Compound; System; Theory; Remark; Result
zero-bias junction of FE ZrO₂(001) (Pca2_1) with Ti-terminated TiN(111) on both sides; 8 cation planes thick, rock-salt TiN strained to fit the film, abrupt single-domain model, polarization counted from cubic fluorite, with 1/2 F added for each outermost cation at its top interface, at the top electrode; PBEsol on r2SCAN+rVV10 geometries; "the same calculation in r2SCAN+rVV10 missed its lab check; a band edge is near the Fermi level in r2SCAN+rVV10, so carriers may spill into the film; electrons in the film probably pin an interface's barrier; includes any change in the interface's bonding"; change in the electron barrier on polarization switching (pointing away from the electrode minus toward it) -0.08 eV
CoH(PF₃)₄* → CoH(PF₃)₃* + PF₃* on Co-precovered, Si-terminated CoSi₂(111) (6.1 Co/nm²); cell cross-section 1.49 nm^2; RPBE//rev-vdW-DF2; "an adsorbed state may be short-lived; the program warned about an electronic state; no saddle, as the path falls straight to the products; further bonds break past the saddle; the reactant is unbound in this method, so this means little"; energy of the proposed path's top above the adsorbed reactant 0.84 eV